At the LAK with a full core hole on r²SCAN geometries level, an O atom (of a hydroxyl; neighbours In at 2.07 Å (which has 4 O), In at 2.18 Å (5 O); H at 0.981 Å; 0.98 Å from the defect) at interstitial H (charge +1; as a hydroxyl; nearest metals In at 2.6 Å, In at 2.7 Å, Ga at 2.8 Å, In at 2.8 Å and Ga at 2.9 Å) in amorphous In-Ga oxide (In:Ga = 1:1) (remark: such values missed their lab check; a learned potential made the glass) shows an oxygen K-edge absorption threshold shift ΔE relative to the same atom in the absence of the defect of 2.72 eV and a shift in the center of gravity of the O K-edge absorption relative to the same atom without the defect of 1.19 eV.
According to LAK with a full core hole on r²SCAN geometries, an O atom (of a hydroxyl; neighbours Ga at 1.99 Å (which has 4 O), In at 2.24 Å (6 O), In at 2.25 Å (6 O); H at 0.988 Å; 0.99 Å from the defect) at interstitial H (charge +1; as a hydroxyl; nearest metals In at 2.6 Å, Ga at 2.6 Å, In at 2.7 Å, Ga at 2.7 Å and Ga at 3.0 Å) in amorphous In-Ga-Zn oxide (In:Ga:Zn = 2:2:1) (remark: such values missed their lab check; a learned potential made the glass) has an oxygen K-edge absorption threshold shift ΔE relative to the same atom in the absence of the defect of 2.35 eV and a shift in the center of gravity of the O K-edge absorption relative to the same atom without the defect of 0.92 eV.
According to LAK with a full core hole on r²SCAN geometries, an O atom (of a hydroxyl; neighbours In at 2.06 Å (which has 4 O), In at 2.30 Å (5 O); H at 0.968 Å; 0.97 Å from the defect) at interstitial H (charge +1; as a hydroxyl; nearest metals In at 2.6 Å, In at 2.6 Å, Zn at 3.7 Å, Zn at 3.7 Å and Zn at 3.8 Å) in InGaZnO4 (amorphous, low density, 4.75 g/cm³) (remark: such values missed their lab check; a learned potential made the glass) has an oxygen K-edge absorption threshold shift ΔE relative to the same atom in the absence of the defect of 1.91 eV and a shift in the center of gravity of the O K-edge absorption relative to the same atom without the defect of 0.84 eV.
According to LAK with a full core hole on r²SCAN geometries, an O atom (neighbours In at 2.10 Å (which has 5 O), In at 2.21 Å (6 O), In at 2.21 Å (6 O); 2.48 Å from the defect) at an O vacancy (charge +2; the missing O was bonded to 3 In; nearest metals In at 2.5 Å, In at 2.7 Å, In at 2.8 Å, In at 2.9 Å and In at 3.6 Å) in am-In2O3 (remark: such values missed their lab check; a learned potential made the glass) has an oxygen K-edge absorption threshold shift ΔE relative to the same atom in the absence of the defect of -0.58 eV and a shift in the center of gravity of the O K-edge absorption relative to the same atom without the defect of -0.27 eV.
At the r²SCAN with a full core hole level, an O atom (neighbours Zn at 2.02 Å (which has 5 O), In at 2.12 Å (5 O), In at 2.19 Å (6 O), In at 2.23 Å (6 O); 2.54 Å from the defect) at an O vacancy (charge 0; the missing O was bonded to 4 In; nearest metals In at 1.7 Å, In at 2.3 Å, In at 2.6 Å, In at 2.7 Å and Ga at 3.4 Å) in a-In–Ga–Zn–O with cation ratio In:Ga:Zn = 10:1:1 (remark: such values missed their lab check; a learned potential made the glass; it may ionize in a larger cell) shows an oxygen K-edge absorption threshold shift ΔE relative to the same atom in the absence of the defect of -0.39 eV and a shift in the center of gravity of the O K-edge absorption relative to the same atom without the defect of -0.22 eV.
According to r²SCAN with half a core hole, an O atom (neighbours Ga at 1.88 Å (which has 4 O), In at 2.13 Å (5 O), In at 2.20 Å (5 O), In at 2.59 Å (4 O); 2.74 Å from the defect) at an O vacancy (charge 0; the missing O was bonded to 2 In and 1 Zn; nearest metals In at 2.0 Å, Zn at 2.1 Å, In at 2.6 Å, In at 2.7 Å and Ga at 3.4 Å) in a-In–Ga–Zn–O with cation ratio In:Ga:Zn = 3:1:1 (remark: such values missed their lab check; a learned potential made the glass; it may ionize in a larger cell) has an oxygen K-edge absorption threshold shift ΔE relative to the same atom in the absence of the defect of -0.65 eV and a shift in the center of gravity of the O K-edge absorption relative to the same atom without the defect of -0.41 eV.
At the r²SCAN with half a core hole level, an O atom (neighbours In at 2.05 Å (which has 5 O), In at 2.08 Å (5 O), In at 2.20 Å (6 O); 2.98 Å from the defect) at an O vacancy (charge +2; the missing O was bonded to 1 In, 1 Ga and 2 Zn; nearest metals Zn at 2.0 Å, Zn at 2.3 Å, In at 2.6 Å, Ga at 2.6 Å and In at 3.3 Å) in a-In–Ga–Zn–O with cation ratio In:Ga:Zn = 3:1:2 (remark: such values missed their lab check; a learned potential made the glass) shows an oxygen K-edge absorption threshold shift ΔE relative to the same atom in the absence of the defect of -0.49 eV and a shift in the center of gravity of the O K-edge absorption relative to the same atom without the defect of -0.02 eV.
At the r²SCAN with half a core hole level, an O atom (neighbours Zn at 1.90 Å (which has 4 O), Zn at 2.05 Å (4 O), In at 2.14 Å (6 O); 2.98 Å from the defect) at an O vacancy (charge +2; the missing O was bonded to 1 In, 1 Ga and 1 Zn; nearest metals Zn at 2.3 Å, Ga at 2.7 Å, In at 3.0 Å, In at 3.1 Å and Ga at 3.4 Å) in a-In–Ga–Zn–O with cation ratio In:Ga:Zn = 2:1:2 (remark: such values missed their lab check; a learned potential made the glass) shows an oxygen K-edge absorption threshold shift ΔE relative to the same atom in the absence of the defect of -0.03 eV and a shift in the center of gravity of the O K-edge absorption relative to the same atom without the defect of 0.06 eV.
At the r²SCAN with a full core hole level, an O atom (of a hydroxyl; neighbours Zn at 2.02 Å (which has 4 O), In at 2.21 Å (6 O), Zn at 2.27 Å (5 O); H at 0.990 Å; 0.99 Å from the defect) at interstitial H (charge +1; as a hydroxyl; nearest metals Zn at 2.4 Å, In at 2.5 Å, Zn at 2.6 Å, In at 2.6 Å and In at 2.7 Å) in indium zinc oxide (amorphous, 1 In per 1 Zn) (remark: such values missed their lab check; a learned potential made the glass) shows an oxygen K-edge absorption threshold shift ΔE relative to the same atom in the absence of the defect of 1.47 eV and a shift in the center of gravity of the O K-edge absorption relative to the same atom without the defect of 0.92 eV.
At the r²SCAN with a full core hole level, an O atom (neighbours Ga at 1.76 Å (which has 3 O), In at 2.08 Å (5 O), Zn at 2.11 Å (4 O); 3.23 Å from the defect) at an O vacancy (charge +2; the missing O was bonded to 2 Ga and 2 Zn; nearest metals Zn at 2.4 Å, Ga at 2.4 Å, Zn at 2.5 Å, Ga at 3.0 Å and Zn at 3.1 Å) in a-In–Ga–Zn–O with cation ratio In:Ga:Zn = 1:3:6 (remark: such values missed their lab check; a learned potential made the glass) shows an oxygen K-edge absorption threshold shift ΔE relative to the same atom in the absence of the defect of -0.41 eV and a shift in the center of gravity of the O K-edge absorption relative to the same atom without the defect of -0.05 eV.
According to r²SCAN with a full core hole, an O atom (neighbours Zn at 1.89 Å (which has 4 O), Zn at 1.96 Å (4 O), In at 2.09 Å (5 O), Zn at 2.19 Å (5 O); 2.5 Å from the defect) at an O vacancy (charge +2; the missing O was bonded to 3 In and 1 Zn; nearest metals In at 2.1 Å, In at 2.4 Å, Zn at 2.5 Å, In at 2.8 Å and Zn at 3.1 Å) in a-In–Ga–Zn–O with cation ratio In:Ga:Zn = 2:1:1 (remark: such values missed their lab check; a learned potential made the glass; includes a lasting rearrangement of the glass) has an oxygen K-edge absorption threshold shift ΔE relative to the same atom in the absence of the defect of -0.29 eV and a shift in the center of gravity of the O K-edge absorption relative to the same atom without the defect of 0.28 eV.
At the LAK with a full core hole on r²SCAN geometries level, an O atom (of a hydroxyl; neighbours In at 2.23 Å (which has 6 O), In at 2.25 Å (6 O), In at 2.36 Å (6 O); H at 0.989 Å; 0.99 Å from the defect) at interstitial H (charge +1; as a hydroxyl; nearest metals In at 2.6 Å, In at 2.7 Å, In at 2.8 Å, In at 2.9 Å and In at 3.0 Å) in indium gallium oxide (amorphous, 3 In per 1 Ga) (remark: such values missed their lab check; a learned potential made the glass; includes a lasting rearrangement of the glass) shows an oxygen K-edge absorption threshold shift ΔE relative to the same atom in the absence of the defect of 2.07 eV and a shift in the center of gravity of the O K-edge absorption relative to the same atom without the defect of 1.20 eV.